Simulation summary

When InAl2GaP3Sb (space group Pm, #6) is calculated with HSE06, the computed VBM–CBM gap is 1.0 eV.

We ran HSE06 on magnesium aluminum phosphide (Mg3Al2P4) (space group C2/c, #15) and found that its computed VBM–CBM gap is 1.9 eV.

When CeAsSb (space group P4/nmm) is calculated with PBEsol+D3(BJ) (remark: doubtful: the average over energy may be far from the value at the Fermi level itself, and can even change the other way), the density of states N(E) averaged over approximately E_F ± 0.4 eV is 1.753 states/eV per atom.

When NpBr3 (neptunium(III) bromide) (space group P6_3/m, #176) is calculated with r²SCAN, the E_form is -2.1 eV per atom. Experiment gives it a formation enthalpy of -725 kJ/mol (hexagonal, 298 K).

When Yb4Sb2O (space group I4/mmm, #139) is calculated with PBEsol, the mean atomic volume is 24 Å^3/atom.

When Ta6PdAu (space group P4/mmm) is calculated with PET-OMAD-S (machine-learned potential) (remark: without LO-TO splitting), the top zone-centre optical mode is 183 1/cm.

When the Al-Ga compound AlGa (space group R-3m, #166) (under biaxial strain of -1.5% in the (0001) plane) is calculated with PBEsol, the density of states N(E) averaged over approximately E_F ± 0.2 eV is 0.402 states/eV per atom and the ⟨v_F⟩ is 13.94 10⁵ m/s.

We ran r²SCAN on lanthanum yttrium tantalum oxide (LaYTa2O8) (space group C2, #5) (under biaxial strain of +2% in the (001) plane) and found that its direction-averaged hole mass m_h (harmonic mean) is 1.841 m0, its strain energy is 5.697 meV/atom and its mean in-plane stress (negative in compression) is 3.482 GPa.

When a 2D sheet of InSiTe3 is calculated with HSEsol, the electron affinity χ is 4.3 eV.

We ran r²SCAN on the Ti-Ru compound Ti3Ru (space group Fm-3m, #225) and found that its ρ_calc is 6.443 g/cm3, its average nearest-neighbor distance is 2.736 Å, its lattice constant a is 6.318 Å and its minimum nearest-neighbour distance for Ru is 2.736 Å.

We ran r²SCAN on indium gallium aluminum phosphide (InGa3Al3P7) (space group R3m, #160) and found that its lattice constant a is 3.906 Å, its c-axis length is 67.17 Å, its ρ_calc is 3.490 g/cm3 and its average nearest-neighbor distance is 2.375 Å.

When gold germanide (Au4Ge) (space group P4/nbm, #125) is calculated with PET-OMAD-S (machine-learned potential) (remark: without LO-TO splitting), the top zone-centre optical mode is 171 1/cm.

When Cd5SeTe4 (space group I-4m2, #119) is calculated with vdW-DF2, the mean atomic volume is 37 Å^3/atom.

We ran PBEsol on CaVO2 (space group C2/m) and found that its largest local magnetic moment (spin contribution) is 2.236 μB.

When TaCo4Al5 (space group P4/mmm) (+0.5% biaxial strain in the (001) plane) is calculated with r²SCAN, the strain perpendicular to the (001) plane is -0.420 %.

We ran AM05 on AgMnZnAsTe4 (space group I-4, #82) (cell parameters taken from AgLiMnAsTe4) and found that its largest local magnetic moment (spin contribution) is 4.118 μB.